Computed values

Crystal, Symmetry, Theory, Result
TcKCl5, "P-1, triclinic", r2SCAN+rVV10, conduction-band effective mass along the [10−1] axis 0.42 mₑ
MoFe3Ba4O12, "P4/mmm, tetragonal", r2SCAN+U, ab-plane effective electron mass 2.2 mₑ; me*[001] 0.42 mₑ
TcBa3LiO6, "C2/c, monoclinic", r2SCAN, me* at 5° from [10−1] 3.1 mₑ; me* at 14° from [101] 4.7 mₑ; effective mass of electrons along the crystallographic b axis 10 mₑ
Rb4P2Se6·4H2O, "Pnnm, orthorhombic", r2SCAN, me*[001] 0.35 mₑ; effective mass of electrons along the crystallographic b axis 0.43 mₑ; electron effective mass along [100] 2.9 mₑ
Cu2AsBr5, "P1, triclinic", r2SCAN+rVV10, me* at 14° from [011] 0.61 mₑ; electron mass in a direction 14° away from the perpendicular to the b–c plane 2.7 mₑ; me* at 5° from [01−1] 20 mₑ
LaTlSe2, "R-3m, rhombohedral", r2SCAN+rVV10, ab-plane effective electron mass 1.0 mₑ; me*[001] 2.1 mₑ
Rb3KAg2Sb2, Pm, r2SCAN+rVV10, effective mass of electrons along the crystallographic b axis 0.23 mₑ; me* at 6° from [10−1] 0.66 mₑ; me* at 4° from [101] 0.91 mₑ
NpMgBa2S5, "Cmc21, orthorhombic", r2SCAN+rVV10, electron effective mass along [100] 3.8 mₑ; effective mass of electrons along the crystallographic b axis 33 mₑ
barium bromoiodide, "Pnma, orthorhombic", r2SCAN+rVV10, effective mass of electrons along the crystallographic b axis 0.51 mₑ; electron effective mass along [100] 0.52 mₑ; me*[001] 0.60 mₑ
CrGaCdO4, "Imma, orthorhombic", r2SCAN+U, me*[001] 0.32 mₑ; effective mass of electrons along the crystallographic b axis 0.32 mₑ; electron effective mass along [100] 0.34 mₑ
Tl2OHBr, "P21/m, monoclinic", r2SCAN+rVV10, effective mass of electrons along the crystallographic b axis 0.22 mₑ; me* (3° from [001]) 0.34 mₑ; electron mass in a direction 3° away from the perpendicular to the b–c plane 0.47 mₑ
C3H9IN6O, "P-1, triclinic", r2SCAN+rVV10, me* at 13° from [1−10] 3.2 mₑ; me* at 10° from [110] 7.8 mₑ
UNaRb2Cl6, "P21/c, monoclinic", r2SCAN+U, effective mass of electrons at an angle of 11° to the normal of the ab plane 42 mₑ
Sr2MgUS5, Cmc21, r2SCAN, electron effective mass along [100] 3.2 mₑ; me*[001] 27 mₑ
In4SnSe7, Pc, r2SCAN+rVV10, effective mass mn* for electrons 7° away from the a axis 0.24 mₑ; effective mass of electrons along the crystallographic b axis 0.25 mₑ; effective mass of electrons at an angle of 7° to the normal of the ab plane 0.75 mₑ
PtSrF6, "P-31c, trigonal", r2SCAN, ab-plane effective electron mass 8.1 mₑ; me*[001] 3.4 mₑ
Cs5AtCl4, "I4/m, tetragonal", r2SCAN+rVV10, ab-plane effective electron mass 0.40 mₑ; me*[001] 0.38 mₑ
NO2PF6, "Cmmm, orthorhombic", r2SCAN+rVV10, effective mass of electrons along the crystallographic b axis 3.9 mₑ; electron effective mass along [100] 5.8 mₑ
V2ScCs3O8, "P-3m1, trigonal", r2SCAN, ab-plane effective electron mass 1.1 mₑ; me*[001] 3.6 mₑ
Fe3LiO4, "P-1, triclinic", r2SCAN+U, me* at 2° from [10−1] 3.8 mₑ; me* at 9° from [1−10] 8.9 mₑ; me* at 26° from [111] 26 mₑ
KHfPS5, C2/m, r2SCAN+rVV10, effective mass of electrons along the crystallographic b axis 0.50 mₑ; effective mass mn* for electrons 7° away from the a axis 4.4 mₑ; effective mass of electrons at an angle of 7° to the normal of the ab plane 12 mₑ
AgRbTeCl6, "P312, trigonal", r2SCAN+rVV10, ab-plane effective electron mass 2.6 mₑ; me*[001] 1.4 mₑ
Cu3AsS3, "C2/c, monoclinic", r2SCAN, me* (19° from [001]) 0.41 mₑ; effective mass of electrons along the crystallographic b axis 0.62 mₑ; electron mass in a direction 19° away from the perpendicular to the b–c plane 1.5 mₑ
CeSe2S, "P21/m, monoclinic", r2SCAN+rVV10, effective mass of electrons along the crystallographic b axis 8.9 mₑ; electron effective mass along [100] 14 mₑ
FrSbBrF3, "P-1, triclinic", r2SCAN, effective mass mn* for electrons 14° away from the a axis 0.67 mₑ; effective mass of electrons (17° from the normal to the a–c plane) 0.99 mₑ; effective mass of electrons at an angle of 15° to the normal of the ab plane 3.1 mₑ
K2Rb2P3, "Cmcm, orthorhombic", r2SCAN+rVV10, electron effective mass along [100] 0.36 mₑ; me*[001] 1.1 mₑ; effective mass of electrons along the crystallographic b axis 24 mₑ
TlBr2, "Pnna, orthorhombic", r2SCAN+rVV10, effective mass of electrons along the crystallographic b axis 0.58 mₑ; electron effective mass along [100] 0.61 mₑ; me*[001] 0.75 mₑ
DyAgSe2, P212121, r2SCAN, electron effective mass along [100] 0.42 mₑ; effective mass of electrons along the crystallographic b axis 1.4 mₑ; me*[001] 2.7 mₑ
Rb2BaTa2O7, I4/mmm, r2SCAN, ab-plane effective electron mass 0.32 mₑ
CrAgBr4, "P2/m, monoclinic", r2SCAN+U+rVV10, effective mass of electrons along the crystallographic b axis 0.96 mₑ; effective mass mn* for electrons 3° away from the a axis 37 mₑ
AgCuP2O6, C2/c, r2SCAN, me* at 23° from [101] 0.50 mₑ; effective mass of electrons along the crystallographic b axis 0.68 mₑ; me* at 21° from [10−1] 0.85 mₑ
PbLiSb, "P4/nmm, tetragonal", r2SCAN+rVV10, ab-plane effective electron mass 0.41 mₑ; me*[001] 0.080 mₑ